PET-MAD-S 1.6 (machine-learned potential) predicts that a fluorine atom occupying a carbon lattice site (site 1 of 2) in W2C (P-31m) (1/9 substitution) has a substitution energy of 2.8 eV.
PBE+D3(BJ) gives a bismuth atom occupying a tellurium lattice site in Ga2TeSe (R3m) (at a (0001) biaxial strain of -1% (ordered structure's axes), site fraction 1/7) a substitution energy of 1.4 eV.
PBE+D3(BJ) predicts that F substituting for O in CdO (Fm-3m) (1 in 16) (remark: doubtful: it includes the strain energy of another functional's geometry) has a substitution energy of -1.3 eV.
PET-OMat-S (machine-learned potential) gives an arsenic atom occupying a germanium lattice site in GeSi7 (R3) (1/4 substitution) a substitution energy of 0.0 eV.